First-principles data

MgZnAl4As4Te2 (space group Pmn21) was studied in DFT (r2SCAN), where its net spin moment equals 0.00 μB per atom.
Within DFT (r2SCAN), Ba8Ag2As2Se3S (space group P-4m2) is found to have a net spin moment of 0.00 μB per atom.
Within HSE06, as a correction to r2SCAN+rVV10, the (010) facet of AlP (aluminum monophosphide) (space group Pbam) (against: water) is found to have a HSE06-calculated ionization energy (IE) of 6.15 eV and a depth of the HSE06 conduction band minimum below the vacuum level of 3.54 eV.
The (111) facet of UBC (uranium boron carbide) (space group Cmcm) (slab: large) was studied in DFT (r2SCAN), where its H adsorption energy (r2SCAN) equals -0.92 eV.
The (210) surface of Ca7CuZn8O16 (space group P21) was studied in DFT (r2SCAN) (remark: may be polar), where its surface energy σ equals 1.06 J/m^2.
Within the study of doping limits (r2SCAN+rVV10, against HSE06's band edges), In4GaTe5 (space group Cmcm) is found to have a VBM-referenced Fermi energy at the hole-doping limit of -0.61 eV and a CBM energy minus n-type Fermi-level pinning energy of -0.28 eV.
Within r2SCAN+rVV10, TlInP2 (space group I-42d) (face: (0 0 1)) is found to have a contribution of {001} to the surface area of the equilibrium crystal shape (ECS) of 9 %.
Within DFT (r2SCAN), MgHfZrCN2 (space group P3m1) is found to have a shear modulus G of 148 GPa and a modulus of elasticity in tension of 358 GPa.
Within DFT (r2SCAN), ReAl2 (space group I4/mmm) is found to have a theoretical density of 9.25 g/cm^3, an E_hull (compound itself excluded from the hull) of 76 meV/atom, an E_coh per atom of 5.20 eV/atom and a DOS at the Fermi level of 0.45 per eV per atom.
The (102) facet of BaSrIr (space group P2_1/m) was studied in r2SCAN+rVV10, where its work function φ equals 2.41 eV.
Within DFT (r2SCAN), Ir6BeZnGa4 (space group P4mm) is found to have an average volume per atom of 13.3 A^3/atom.
scheelite-type HfSiO4 (space group I41/a) was studied in DFT (r2SCAN), where its net spin moment equals 0.00 μB per atom.
Cs3BiS3 (space group P2_13) was studied in r2SCAN+rVV10, where its theoretical density equals 4.38 g/cm^3, its E_hull (compound itself excluded from the hull) equals -79 meV/atom and its E_coh per atom equals 3.18 eV/atom.
RbWO3 (space group Pm-3m) was studied in DFT (r2SCAN) (remark: the magnetic order is undecided), where its largest atomic magnetic moment equals 0.05 μ_B, its volume magnetization μ0M equals 0.02 T, its magnitude of the spin polarisation of the Fermi-level density of states equals 2 % and its E(lowest non-FM order) − E(FM) equals 1 meV per magnetic atom.
WB6O12 (space group R-3) (compare: mixture) was studied in PBEsol against the same mixture relaxed again, where its PBEsol energy relative to the mixture of competing phases equals 44 meV/atom.
Within DFT (r2SCAN), Al2TiO5 (space group P2/m) is found to have a theoretical density of 3.68 g/cm^3, an E_hull (compound itself excluded from the hull) of 22 meV/atom and an E_coh per atom of 6.55 eV/atom. When Al2TiO5 (orthorhombic, Cmcm) is measured, the density is 3.62 g/cm³.
The (11-28) surface of InBO3 (space group P-31c) was studied in DFT (r2SCAN), where its surface energy σ equals 1.11 J/m^2.
The (010) facet of MgBeF4 (space group Cmcm) was studied in r2SCAN+rVV10, where its surface energy σ equals 0.73 J/m^2.
Within r2SCAN+rVV10, ZnAu2SnS4 (space group I-4) is found to have an average volume per atom of 22.2 A^3/atom.
CuAlTeS (space group Pmc2_1) was studied in a fit to the RPA's screening (on r2SCAN's bands), where its screening wavenumber equals 1.23 Å⁻¹.
H(i) in calcite-type aluminium orthoborate was studied in DFT (r2SCAN), where its Eb of one added H atom equals -3.47 eV, its volume occupied by a single inserted H atom equals 3.0 Å³ and its H-induced change in net cell magnetic moment (one atom added) equals 1 μ_B.
The (100) facet of Cu2SnTe3 (space group Imm2) was studied in r2SCAN+rVV10, where its surface energy σ equals 0.49 J/m^2.
Within DFT (r2SCAN), Ba3O(O2)2 (space group I4/mmm) is found to have a net spin moment of 0.00 μB per atom.
Within RPBE, Ca3Ir2 (space group R-3) (compare: mixture) is found to have a RPBE band gap of 0.00 eV.